First-principles data

compound & symmetry & system & experimental value & theory & remark & result \\
\hline
β-silicon nitride & - & $\mathrm{Zn_{Si}}$ defect, charge 0, spin 1, about Cs symmetry, nucleus: N with 2 Si at 1.73 Å and 1 Zn at 1.99 Å, 3.05 Å from the atom with the most spin & - & DD-PBE0 on HSE06 geometries & - & isotropic hyperfine parameter A$_{iso}$ of ¹⁴N 11.4 MHz; b(¹⁴N) in A∥ = a + 2b 17.1 MHz; e²Qq/h (¹⁴N) 4.27 MHz; net spin within the atom's Voronoi cell 0.709 electrons \\
silicon & - & $\mathrm{Cd_{Si}}$ defect, lowest formation energy configuration for each q & Si (Fd-3m): defect level above the valence band 510 meV (single crystal, for Cd, double acceptor, 0/- level, substitutional, Poole-Frenkel corrected, assuming capture cross section varies as T^-2, DLTS) & DFT-HSE06 & - & double acceptor level (-1/-2) above E$_{v}$ 0.82 eV; dε(-1/-2)/dP, referenced to the VBM -2 meV/GPa; pressure derivative of the (-1/-2) level depth below the conduction-band minimum -16 meV/GPa \\
gaseous GeBr4 & - & name: germanium tetrabromide & - & binary-encounter-Bethe (BEB) theory on Hartree-Fock orbitals with an ωB97M-V threshold & not checked against measurements & total ionization cross section at an incident electron energy of 100 eV 16.8 Å²; total ionization cross section at an incident electron energy of 200 eV 12.6 Å²; total ionization cross section at an incident electron energy of 500 eV 7.01 Å²; total ionization cross section at an incident electron energy of 1000 eV 4.16 Å² \\
α-tellurium dioxide & P4$_{1}$2$_{1}$2 & $\mathrm{Li_{i}}$ defect, chemical potentials referenced to the elemental phases & - & r2SCAN with HSE06 band edges & a lower state may be missing; not checked against measurements & defect formation enthalpy with the Fermi energy at midgap -2.09 eV; thermodynamically stable charge state at E$_{F}$ = E$_{VBM}$ + E$_{g}$/2 1 e \\
In-Ga-Zn oxide (amorphous, 5:1:6 metal atomic ratio) & - & O atom (bonded to 1 Ga and 3 Zn; 2.72 Å from the defect) at an O vacancy (charge 0; the missing O was bonded to 2 In and 1 Ga; nearest metals Ga at 1.5 Å, In at 1.8 Å, Zn at 3.2 Å, In at 3.3 Å and Zn at 3.4 Å) & - & LAK on r2SCAN geometries & such values missed their lab check; a learned potential made the glass; includes a lasting rearrangement of the glass & C_Q(¹⁷O) 3.83 MHz \\
Si2CN4 & Aea2 & Ti on Si's site & - & DD-RSH-CAM & this charge state isn't settled & nearest-neighbour Ti–N distance, charge state -2 2.08 Å; Ti displacement from the ideal lattice site, charge state -2 0.39 Å \\
gas-phase reaction Sn(CH2tBu)Cl3 → SnCl3 + CH2tBu & - & - & - & PBE0-D3(BJ) & - & bond dissociation enthalpy at 298 K 270.0 kJ/mol; ΔS of reaction at T = 298 K and p = 1 bar 195 J/(mol K) \\
low-quartz SiO$_{2}$ (0001) surface covered with geminal silanols at 9.7 OH groups per nm² & - & etch step (*O)SiF3 + PF5(g) → *OPF4 + SiF4(g) (PF5 breaking the last Si-O back bond; once the site has reacted with 1 HF), 1.44 nm² supercell & - & HSE06-D3(BJ)//r2SCAN+rVV10 & r2SCAN+rVV10 missed its lab check on barriers; the saddle covers only part of the step & activation energy from the adsorbed state 3.18 eV; transition state energy E$_{TS}$ referenced to the free reactants 2.99 eV \\
ScNi & Pm-3m & - & - & DFT-PBEsol & not checked against measurements & combined area of the spin-up and spin-down Fermi surfaces 43.0 Å⁻²; average carrier speed at the Fermi level 6.09 ×10⁵ m/s; density of states at the Fermi level 0.669 states/(eV atom) \\
cyclo-C(CHCH$_{3}$)CHCHCHCH adsorbed on Ir(111) & - & - & - & rev-vdW-DF2 & - & shortest C-Ir distance (adsorbate C, surface Ir) 2.13 Å; length of the longest C-C bond within the adsorbed species 1.52 Å \\
gas-phase dissociative electron attachment e⁻ + SeMe(SMe) → SeMe + SMe⁻ & - & - & - & CCSD(T)//ωB97X-D3(BJ) & not checked against measurements & reaction threshold energy from thermochemistry at 0 K 0.56 eV \\
bond scission of adsorbed RuCl2(CO) that gives RuCl(CO)* and Cl* on ruthenium (0001) & - & - & - & harmonic transition-state theory on r2SCAN+rVV10//rev-vdW-DF2 & the same calculation in rev-vdW-DF2 missed its lab check on barriers; the saddle is mainly another motion than the bond's breaking & log10 of the forward rate coefficient in s⁻¹ at 200 °C 13.0; log10 of the forward rate coefficient in s⁻¹ at 300 °C 13.0; log10 of the forward rate coefficient in s⁻¹ at 400 °C 13.0; log10 of the backward rate constant in site⁻¹ s⁻¹ at 300 °C and unit coverages 6.1 \\